Q: What does LDA give for the (110) surface plane of Cu4Pd5V (P4/mmm) (8.5 Å film)?
A: The net moment is 0.17 μB per atom.

Task: estimate the HSE06 result for Sc6Si2C (Fm-3m).
Answer: density of states within about 0.4 eV of the Fermi level 0.741 states/eV per atom